Computed values

Q: What does RPBE on r2SCAN geometries give for interstitially incorporated Na in amorphous Ni55W45 (largest-void insertion with ionic relaxation, mean of the per-site values) (remark: the same calculation in r2SCAN missed its lab check; a learned potential made the glass; single hops understate the barrier to diffusion)?
A: The migration barrier of the lowest-energy single hop, relative to its starting site is 1.67 eV.

Q: What does PBEsol on r2SCAN geometries give for interstitially incorporated Pd in amorphous Ta75Si25 (largest-void insertion with ionic relaxation, mean of the per-site values) (remark: the same calculation in r2SCAN missed its lab check; a learned potential made the glass; single hops understate the barrier to diffusion)?
A: The migration barrier of the lowest-energy single hop, relative to its starting site is 0.81 eV and the solution energy at the saddle point of the lowest-barrier hop, relative to bulk Pd is 1.26 eV.

Q: What does RPBE on r2SCAN geometries give for interstitially incorporated V in amorphous TaB2 (largest-void insertion with ionic relaxation, mean of the per-site values) (remark: the same calculation in r2SCAN missed its lab check; a learned potential made the glass; single hops understate the barrier to diffusion)?
A: The migration barrier of the lowest-energy single hop, relative to its starting site is 2.95 eV and the solution energy at the saddle point of the lowest-barrier hop, relative to bulk V is 2.26 eV.

Q: What does RPBE on r2SCAN geometries give for interstitially incorporated Pt in amorphous Ru37Ta37N26 (largest-void insertion with ionic relaxation, mean of the per-site values) (remark: the same calculation in r2SCAN missed its lab check; a learned potential made the glass; single hops understate the barrier to diffusion)?
A: The migration barrier of the lowest-energy single hop, relative to its starting site is 1.58 eV and the solution energy at the saddle point of the lowest-barrier hop, relative to bulk Pt is 1.87 eV.

Q: What does RPBE on r2SCAN geometries give for interstitially incorporated Au in amorphous Ni50Ta50 (largest-void insertion with ionic relaxation, mean of the per-site values) (remark: the same calculation in r2SCAN missed its lab check; a learned potential made the glass; other atoms move most in some hops; single hops understate the barrier to diffusion)?
A: The migration barrier of the lowest-energy single hop, relative to its starting site is 2.12 eV.

Q: What does RPBE on r2SCAN geometries give for interstitially incorporated Sb in amorphous Ta50Si20N30 (largest-void insertion with ionic relaxation, mean of the per-site values) (remark: the same calculation in r2SCAN missed its lab check; a learned potential made the glass; other atoms move most in some hops; single hops understate the barrier to diffusion)?
A: The migration barrier of the lowest-energy single hop, relative to its starting site is 1.74 eV.

Q: What does r²SCAN give for interstitially incorporated Zr in amorphous W2C (largest-void insertion with ionic relaxation, mean of the per-site values) (remark: this method missed its lab check; a learned potential made the glass; a lower path may be missing; other atoms move most in some hops; single hops understate the barrier to diffusion)?
A: The migration barrier of the lowest-energy single hop, relative to its starting site is 2.98 eV.

Task: estimate the r²SCAN result for interstitially incorporated P in amorphous W4N (largest-void insertion with ionic relaxation, mean of the per-site values) (remark: this method missed its lab check; a learned potential made the glass; some hops don't start from their lowest state; single hops understate the barrier to diffusion).
Answer: migration barrier of the lowest-energy single hop, relative to its starting site 1.53 eV and solution energy at the saddle point of the lowest-barrier hop, relative to bulk P 0.89 eV

Task: estimate the r²SCAN result for interstitially incorporated Pd in amorphous Ti38B25N37 (largest-void insertion with ionic relaxation, mean of the per-site values) (remark: this method missed its lab check; a learned potential made the glass; other atoms move most in some hops; single hops understate the barrier to diffusion).
Answer: migration barrier of the lowest-energy single hop, relative to its starting site 1.07 eV and solution energy at the saddle point of the lowest-barrier hop, relative to bulk Pd 1.83 eV